1. clean Pt(111), adsorbed atomic Cl, adsorption density 0.94 nm⁻²: r2SCAN on r2SCAN+rVV10 geometries work function (WF) of the surface with the adsorbed species 5.62 eV
2. clean W(110), intact adsorbed PH3, adsorption density 0.88 nm⁻²: r2SCAN on r2SCAN+rVV10 geometries (remark: at best metastable, as a reacted form is lower) work function (WF) of the surface with the adsorbed species 4.38 eV